Computed values

At the DFT-r2SCAN level, V3WRh8 (space group C2/m, no. 12) shows a mean distance from W to its 12 nearest neighbours of 2.663 Å and a mean distance from V to its 12 nearest neighbours of 2.650 Å.
According to DFT-r2SCAN, W2Pt4Ni3 (space group C2/m, no. 12) has a mean distance from W to its 12 nearest neighbours of 2.680 Å.